CaF2 (space group Fm-3m), (111) surface, 15.6 Å film
functional: r²SCAN
CBM depth below vacuum: 0.9 eV